Calculated properties

pseudomorphic Hf/ZrN(100) with a clean substrate surface; r²SCAN+rVV10 (remark: this method missed its lab check on wetting); energy per atom to add monolayer 1 from the unstrained bulk metal (negative if it wets) 0.22 eV; energy per atom to add monolayer 2 from the unstrained bulk metal -0.18 eV; energy per atom to add monolayer 3 from the unstrained bulk metal 0.14 eV; change in surface energy from the first monolayer, against the bulk metal 0.34 J/m²; binding energy per atom of the first monolayer against free atoms (positive if bound) 6.47 eV
amorphous InGaZnO4, O atom (bonded to 1 In, 1 Ga and 2 Zn; 3.70 Å from the defect) at interstitial H (charge -1; as H on metal; nearest metals Zn at 1.7 Å, In at 1.9 Å, Zn at 2.4 Å, In at 3.1 Å and Ga at 3.5 Å); HSE06 on r²SCAN geometries (remark: such values missed their lab check; a learned potential made the glass; usually not the lowest form at this charge); quadrupole coupling C_Q of ¹⁷O -1.37 MHz
N2* on Ru(0001); r²SCAN+rVV10//rev-vdW-DF2 (remark: the same calculation in rev-vdW-DF2 missed its lab check); adsorption energy (negative if bound) -0.84 eV; formation energy (against NH3(g) and H2(g)) 1.15 eV
surface reaction SiCl3N(CH3)2_ads → N(CH3)2_ads + SiCl3_ads on Mo5Si3(110), Si termination; rev-vdW-DF2 (remark: this method missed its lab check; only an estimate, as no saddle converged; further bonds break past the saddle); activation barrier from the adsorbed reactant 0.54 eV; energy of the transition state relative to the gas-phase reactant -0.05 eV